Calculated properties

AlN (aluminium nitride) (Fm$\bar{3}$m, no. 225) by PBE0@PBE → theoretical largest energy gap near the Fermi level 6.495 eV, theoretical energy of the lowest unoccupied state relative to the highest occupied state 6.495 eV [experiment: AlN (2H, P63mc): band gap = 6.2 eV (direct)]
CsKO (F$\bar{4}$3m, no. 216), neutral potassium-on-cesium antisite, 48-atom cell, chemical potentials of the pure elements by PET-OMat-S (machine-learned potential) → formation energy E$_f$ -0.29 eV
Mo$_2$CoS$_4$ (C2/m, no. 12), (110) facet, 9.2 Å thick film by BLYP (remark: doubtful: it includes the strain energy of another functional's geometry) → surface energy γ 0.40 J/m2
ZrSi$_2$ (zirconium disilicide) (Cmcm, no. 63), neutral interstitial zirconium, 30-atom supercell, Si-rich conditions by r2SCAN+D3(BJ)-ATM (remark: doubtful: it includes the strain energy of another functional's geometry) → formation energy E$_f$ 6.15 eV
ordered Mg$_{0.75}$Zn$_{0.25}$O (Pm$\bar{3}$m, no. 221) by HSEsol → theoretical largest energy gap near the Fermi level 4.092 eV, theoretical energy of the lowest unoccupied state relative to the highest occupied state 4.092 eV
NbW$_2$S$_3$Se$_3$, isolated sheet by RPBE → DOS within ~0.4 eV of E$_F$ 0.360 states/eV per atom
LaY (R3m, no. 160), (11$\bar{2}$0) facet, 3.7 Å thick film by DFT-PBE → surface energy γ 0.98 J/m2
ZrPtSi (Pnma, no. 62), neutral zirconium vacancy, 24-atom cell, chemical potentials of the pure elements by PET-OMat-S+D3(BJ) (machine-learned potential) → formation energy E$_f$ 4.21 eV